Calculated properties

Stillinger-Weber (force field) predicts that rhombohedral HgZn3Se3Te (R3m, No. 160) has a bulk modulus of 66 GPa.
BEEF-vdW predicts that orthorhombic Ba2Ac2O4IBr (Amm2, No. 38) has a bulk modulus of 30 GPa.
DFT (PBEsol) gives Ga5P2As3 (Imm2) a bulk modulus of 75 GPa.
DFT (PBEsol) predicts that orthorhombic Sc2Co2MnFeGe4 (C222, No. 21) (remark: not the ground state) has a bulk modulus of 144 GPa.